BaIrZn2Ga (P4/mmm) by r2SCAN meta-GGA → bulk modulus 81 GPa
BiCu3Mn4O12 (No. 204) by r2SCAN+U → theoretical band gap with spin-orbit coupling 0.00 eV
NdYI6 (No. 5) by r2SCAN+rVV10 → nearest neighbours (Y–I) 3.03 Å, nearest neighbours (Nd–I) 3.11 Å
InPS4 (No. 12) by r2SCAN+rVV10 → energy above hull 13 meV/atom, cohesive energy 3.56 eV/atom, density 3.33 g/cm³ [experimental value: InPS4 (tetragonal, I-4): density 3.16 g/cm³]
Rb2La2USe6 (No. 12) by r2SCAN+rVV10 → volume 36 Å³/atom
ZrMn2BC (No. 63) by r2SCAN meta-GGA → shear modulus 122 GPa, Young's modulus 302 GPa, Poisson ratio 0.24, density 6.69 g/cm³, hydrostatic bulk modulus 190 GPa, universal anisotropy index 0.33
IrPd2Sn4 (R-3m) by r2SCAN meta-GGA → reflectance (450 nm) 58 %, reflectance (550 nm) 57 %, reflectance (633 nm) 52 %, reflectance (650 nm) 52 %
NaRaY(BO3)2 (R-3) by r2SCAN meta-GGA → energy above hull 6 meV/atom, cohesive energy 6.27 eV/atom, density 4.88 g/cm³, formation energy with spin-orbit coupling -2.987 eV/atom
ZnC4N4H2S6 (No. 60) by r2SCAN+rVV10 → electron effective mass 2.30 m_e
CsTl2LaCl6 (No. 146) by r2SCAN+rVV10 → electrons per atom (filled shells, La 4f) 0.2, band centre from the valence band top (filled shells, La 4f) -1.28 eV, electrons per atom (filled shells, Cl 3p) 5.5, band centre from the valence band top (filled shells, Cl 3p) -1.58 eV
HfNiRuAl (No. 216) by r2SCAN meta-GGA → plasma frequency 4.44 eV, rms Fermi velocity 4.39 ×10⁵ m/s, resistivity times mean free path 11.8 ×10⁻¹⁶ Ω m², spin polarisation of current 31 %
Rb3WCl7 (No. 127) by r2SCAN+U+rVV10 → sizes of spin moments (with spin-orbit coupling, W) 1.22 μB
MgBeS2 (No. 115) by r2SCAN meta-GGA → shear modulus 34.2 GPa, Young's modulus 89.2 GPa, Poisson ratio 0.30, density 2.21 g/cm³, hydrostatic bulk modulus 75.1 GPa, universal anisotropy index 0.59
CsSH (No. 87) by r2SCAN+rVV10 shifted to the HSE06 gap → onset of direct absorption at 1 per μm 4.73 eV, theoretical onset above band gap 0.17 eV, onset of direct absorption at 10 per μm 5.33 eV, direct absorption at 589 nm 0.00 per μm, efficiency of an ideal solar cell 0.5 μm thick by direct absorption 0.0 %
Ag2TiTe3O12 (No. 12) by r2SCAN with spin–orbit coupling → valence spin splitting 0.00 meV, valence spin splitting coefficient α 0.00 eV Å, conduction spin splitting 0.00 meV, conduction spin splitting coefficient α 0.00 eV Å
MgZr4O9 (No. 12) by GW (G₀W₀@r2SCAN) → theoretical band gap 5.7 eV
ordered Sr0.5Ca0.5AuAl (No. 164) by r2SCAN meta-GGA → reflectance (450 nm) 60 %, reflectance (550 nm) 66 %, reflectance (633 nm) 71 %, reflectance (650 nm) 71 %
Ag3Sb (No. 25) by r2SCAN meta-GGA → colour CIELAB (L*) 84, colour CIELAB (a*) -1, colour CIELAB (b*) 4, colour CIELAB (C*) 4
Nb3SI3Cl4 (No. 156) by r2SCAN+rVV10 → distance to the next valence band 0.00 eV
YCu2Al9 (I41/amd) by r2SCAN meta-GGA → formation energy -0.2 eV/atom
Y3Mn2N6 (No. 139) by r2SCAN meta-GGA → wavelength (dip in reflectance) 670 nm, reflectance (dip in reflectance) 28 %
K2SmMoO4(PO4) (No. 73) by r2SCAN meta-GGA → mean Bader basin volume (K) 20.8 Å³, mean Bader basin volume (Sm) 14.5 Å³, mean Bader basin volume (Mo) 11.5 Å³, mean Bader basin volume (P) 2.8 Å³, mean Bader basin volume (O) 17.5 Å³
Ca3Fe2Ge7 (No. 65) by r2SCAN meta-GGA → field gradient Vzz (Fe) 2.38 ×10²¹ V/m², field gradient's asymmetry (Fe) 0.53
Y10In3Sn3 (No. 189) by r2SCAN meta-GGA → magnetic moment 0.0 μB/atom